DFT results

- PtCuAl3 (space group P3m1, No. 156), point defect Ni(Cu), substituted fraction x = 1/6: MACE-MPA-0 (machine-learned potential) energy of substitution -1.0 eV
- Ru8CuAl7 (space group I4/mmm, No. 139), point defect Zn(Al) (site 2 of 3), substituted fraction x = 1/14: PET-OMat-S (machine-learned potential) energy of substitution 1.6 eV
- C11b NbSi2, point defect Zr(Nb), substituted fraction x = 1/9: DFT (PBEsol) energy of substitution 0.5 eV
- PdNi (space group P-6m2, No. 187), point defect Co(Ni), substituted fraction x = 1/18: r2SCAN meta-GGA (remark: doubtful: it includes the strain energy of another functional's geometry) energy of substitution -0.3 eV
- iodargyrite (AgI), point defect Br(I), substituted fraction x = 1/18: DFT-LDA (remark: doubtful: it includes the strain energy of another functional's geometry) energy of substitution -0.1 eV
- Ta3Fe (space group Fm-3m, No. 225), substitutional vanadium impurity at the Ta site (next to 4 Fe and 4 Ta), substituted fraction x = 1/24: r2SCAN meta-GGA (remark: doubtful: it includes the strain energy of another functional's geometry) energy of substitution 0.2 eV
- MoN (space group Amm2, No. 38), point defect Nb(Mo), doped at 1 in 16, biaxially strained by -3% in the (10-10) plane: PET-OMat-S (machine-learned potential) energy of substitution -1.3 eV
- GeGaSbTe4, point defect Sn(Ge) in a sheet, substituted fraction x = 1/4: DFT (PBE) (remark: doubtful: it includes the strain energy of another functional's geometry) energy of substitution -0.4 eV
- MgCdSn2O6 (space group R3, No. 146), point defect Ga(Sn) (site 1 of 2), substituted fraction x = 1/8: DFT (PBEsol) energy of substitution 1.6 eV
- CdMgBr2I2 (space group Pmm2, No. 25), point defect S(I) (next to 2 Cd), substituted fraction x = 1/8: DFT-LDA energy of substitution 1.9 eV
- Ga3AlAs4 (space group I222, No. 23), point defect Sn(Al), doped at 1 in 4, biaxially strained by +0.5% in the (100) plane: SCAN (remark: doubtful: it includes the strain energy of another functional's geometry) energy of substitution 1.9 eV
- Hf2NbTi5Si8 (space group Pmm2, No. 25), point defect Y(Hf) (site 1 of 2), substituted fraction x = 1/4: r2SCAN meta-GGA energy of substitution 0.1 eV
- Ge3Si3N8 (space group Pm), Al substituting for Si (site 2 of 3), 1 in 6: DFT (PBEsol) energy of substitution 1.4 eV
- SiP, point defect As(P) (site 3 of 3) in a sheet, substituted fraction x = 1/18: DFT (PBE) energy of substitution 0.2 eV
- HfZrC2 (space group R-3m, No. 166), point defect Ge(C), substituted fraction x = 1/32: DFT (PBEsol) energy of substitution 2.9 eV
- orthorhombic RuB2, point defect P(B), substituted fraction x = 1/16: PET-OMAD-S (machine-learned potential) energy of substitution 1.1 eV